Calculated properties

With PBEsol+DMFT at 600 K, paramagnetic, we obtain for Co2GeS4 (I-42m) (double counting: following, bands: pbesol, kelvin: 600) a paramagnetic DFT+DMFT gap of 1.9 eV, a maximum persistent local moment μ_loc (one Cartesian component, paramagnetic DMFT) of 2.73 μB and a largest unscreened (instantaneous) local moment along one axis within DMFT of 2.79 μB. With r2SCAN+DMFT at 600 K, paramagnetic, we obtain for Al2VO4 (P4122) (double counting: following, bands: r2scan, kelvin: 600) a paramagnetic DFT+DMFT gap of 3.6 eV, a maximum persistent local moment μ_loc (one Cartesian component, paramagnetic DMFT) of 2.91 μB and a largest unscreened (instantaneous) local moment along one axis within DMFT of 2.98 μB. With PBEsol+DMFT at 600 K, paramagnetic, we obtain for 2H-barium cobaltate (double counting: following, kelvin: 600) a paramagnetic DFT+DMFT gap of 0.0 eV, a DFT+DMFT mass enhancement factor of 2.90, a γ per formula unit (DMFT) of 46.1 mJ/(mol K²), a maximum persistent local moment μ_loc (one Cartesian component, paramagnetic DMFT) of 0.90 μB and a largest unscreened (instantaneous) local moment along one axis within DMFT of 1.57 μB. Calculations on CrVWO6 (P-421m) (double counting: following, kelvin: 600) with PBEsol+DMFT at 600 K, paramagnetic yield a paramagnetic DFT+DMFT gap of 1.2 eV, a maximum persistent local moment μ_loc (one Cartesian component, paramagnetic DMFT) of 2.90 μB and a largest unscreened (instantaneous) local moment along one axis within DMFT of 3.05 μB. With r2SCAN+DMFT at 600 K, paramagnetic, we obtain for LiMoSiO4 (Pnma) (double counting: following, bands: r2scan, kelvin: 600) a paramagnetic DFT+DMFT gap of 2.5 eV, a maximum persistent local moment μ_loc (one Cartesian component, paramagnetic DMFT) of 2.84 μB and a largest unscreened (instantaneous) local moment along one axis within DMFT of 2.98 μB. Calculations on Al2V3S6 (P-31c) (double counting: following, bands: pbesol, kelvin: 600) with PBEsol+DMFT at 600 K, paramagnetic yield a paramagnetic DFT+DMFT gap of 1.5 eV, a maximum persistent local moment μ_loc (one Cartesian component, paramagnetic DMFT) of 2.89 μB and a largest unscreened (instantaneous) local moment along one axis within DMFT of 3.04 μB. With PBEsol+DMFT at 600 K, paramagnetic, we obtain for NiRuCl6 (R-3) (double counting: following, kelvin: 600) a paramagnetic DFT+DMFT gap of 0.0 eV, a maximum persistent local moment μ_loc (one Cartesian component, paramagnetic DMFT) of 1.80 μB and a largest unscreened (instantaneous) local moment along one axis within DMFT of 2.08 μB. Calculations on HoCr2O5 (P21/c) (double counting: following, kelvin: 600) with PBEsol+DMFT at 600 K, paramagnetic (remark: 4f levels left out; 4f moments left out) yield a paramagnetic DFT+DMFT gap of 0.7 eV, a maximum persistent local moment μ_loc (one Cartesian component, paramagnetic DMFT) of 2.80 μB and a largest unscreened (instantaneous) local moment along one axis within DMFT of 3.02 μB.